| crystal | case | theory | remark | molecular E$_{ads}$, negative for exothermic adsorption [eV] |
|---|---|---|---|---|
| clean Ru(0001) | tetrakis(ethylmethylamido)hafnium adsorbed on a full inhibitor layer of pyridine (bound by pyridine → pyridine*; 2.5 per nm²), lateral cell area: 1.57 nm² | r2SCAN+rVV10 | not checked against measurements; the inhibitors move aside, over an unknown barrier | -0.31 |